Calculated properties

Ga₈LiNa in C2/m, monoclinic | PET-OMat-S (machine-learned potential) | bulk elastic modulus: 39 GPa
In2GaAlN4 in Cm, (010) surface, 6.7 Å film | PET-OMat-S (machine-learned potential) | surface energy per unit area: 1.41 J m-2
Al₂NbO₈Ta in Cm, monoclinic | HSE06@PBE | computed energy gap: 5.61 eV
Sr3VMnO8 in R3m, neutral Sr vacancy (site 1 of 3), 26-atom cell | DFT-PBE | total magnetic moment per cell: 2.078 μB | largest atomic spin magnetic moment: 0.834 μB
Al₂AsGaP₂ in P3m1, trigonal, (112̄0) slab, thickness t = 5.9 Å | DFT-PBEsol | valence band maximum below the vacuum level: 5.49 eV
Li₃Sb in P6₃/mmc, hexagonal, (112̄0) slab, thickness t = 4.6 Å | PBE+D3 | EA: 2.57 eV; vs experiment: Li3Sb (hexagonal, P63/mmc): electron affinity 2.9 eV (n-type)
Al₄CuRu in P4/mmm, tetragonal, neutral Ru on the Al site (Ru(Al)), simulation box of 24 atoms | DFT-PBEsol | mean density of states in a window of roughly ±0.4 eV centred on EF: 0.407 states/eV per atom
Ga2Al2NAs2P in Cm | RPBE (remark: doubtful: it includes the strain energy of another functional's geometry) | mixing energy relative to Ga₂Al₂NP₃ and Ga₂Al₂NAs₃ in the Cm structure: 23.32 meV/atom
SrAgAs in P63/mmc, Cd substituting for Ag, 12.5% Cd | DFT-PBEsol | lattice constant a: 4.520 Å | c lattice constant: 8.257 Å | mean dopant-site bond length (CN = 3): 2.644 Å | relative variation of the volume per atom: 0.873 %
Al₄As₇In₄Sb in Pm, monoclinic, substitutional Se impurity at the As site (Se(As)) (site 6 of 7), 1/14 substitution | SevenNet-l3i5 (machine-learned potential) | substitutional energy: -0.44 eV
Mn₃P₂ in C2/m, monoclinic, neutral Mn vacancy (V(Mn)) (11-fold site), in the phosphorus-rich limit, using a cell of 30 atoms | DFT (LDA) (remark: doubtful: it includes the strain energy of another functional's geometry) | defect formation energy: 0.58 eV
rock-salt SeY in Fm3̄m, cubic, neutral H at an interstitial site (Hᵢ), in the yttrium-rich limit, using a cell of 32 atoms | DFT (r2SCAN) (remark: doubtful) | defect formation energy: -0.11 eV
NbS₈W₃ in Cm, monoclinic, two-dimensional structure, thickness of 2 layers | DFT (r2SCAN) | work function: 5.99 eV
S₂SeSn₄Te₅ in Pm, monoclinic | PBEsol+D3(BJ) (remark: doubtful: it includes the strain energy of another functional's geometry) | mixing energy relative to Sn₂SSe₃ and Sn₂STe₃ in the P2/m structure: 2.806 meV/atom
In₂P₂Sr in P6₃/mmc, hexagonal, (112̄0) slab, thickness t = 4.1 Å | DFT-PBEsol | EA: 3.09 eV
PbSnTe₂, (110) slab, film thickness ~10 Å, {100}-oriented with respect to the parent cubic axes, Ge in place of the outermost Sn | DFT-PBEsol | EA: 4.19 eV
O₃Sc₂ in C2/m, monoclinic, (100) slab, thickness t = 16.9 Å | DFT-PBEsol | surface energy per unit area: 1.06 J m-2
AlGaNP in R3m, rhombohedral, (112̄0) slab, thickness t = 5.3 Å | HSEsol | computed lowest direct bandgap: 1.699 eV
Cu₂Sb₂Se₅ in P3̄m1, trigonal, two-dimensional structure, layer number N = 1 | PBE+D3(BJ) | mean NN distance: 2.660 Å | geometric thickness (center to center of the outermost atoms): 12.52 Å | lattice constant a: 3.826 Å
alpha-quartz GeO2 in P3121, (0001) surface, 5.7 Å film | r²SCAN+SOC | EA: 6.08 eV
WS2, sheet | DFT-PBE | computed energy gap: 1.82 eV
Co in Fm3̄m, cubic, (111) slab, thickness t = 18.3 Å | RPBE | mean density of states in a window of roughly ±0.2 eV centred on EF: 1.096 states/eV per atom | degree of spin polarisation around EF: -71.79 % | largest atomic spin magnetic moment: 1.818 μB
SnS2, sheet | DFT (LDA) | EA: 5.41 eV
InNi₂Sb in Pmn2₁, orthorhombic, (100) slab, thickness t = 7.7 Å | AM05 | work function: 4.43 eV
MgZnO2 in P3m1, neutral O vacancy (next to 4 Zn), 32-atom cell, from the pure elements | SevenNet-l3i5 (machine-learned potential) | defect formation energy: 4.17 eV
GeSSb₂Te₃ in R3m, rhombohedral, two-dimensional structure, thickness of 2 layers | DFT (LDA) (remark: doubtful) | EA: 5.30 eV
AuCuSn2 in Pnnm, (010) surface, 7.2 Å film | PET-OMat-S (machine-learned potential) | surface energy per unit area: 0.57 J m-2
O₄TiV in Cmmm, orthorhombic, (010) slab, thickness t = 9.7 Å | DFT (r2SCAN) | work function: 5.37 eV
stishovite (O₂Si), (100) slab, thickness t = 10.5 Å | revPBE (remark: doubtful: it includes the strain energy of another functional's geometry) | surface energy per unit area: 0.84 J m-2; vs experiment: O2Si (amorphous): mean surface energy 0.259 J/m² (296 K, surface in air, HF solution calorimetry)
GeO₁₂Si₄Sn in C2, monoclinic | rigid-ion Morse (force field) | bulk elastic modulus: 30 GPa
MgZnF4 in Cmmm, (100) surface, 6.7 Å film | SevenNet-0 (machine-learned potential) | surface energy per unit area: 0.40 J m-2
CN₄Si₂ in Aea2, orthorhombic, (100) slab, thickness t = 11.1 Å | DFT-PBE | valence band maximum below the vacuum level: 6.57 eV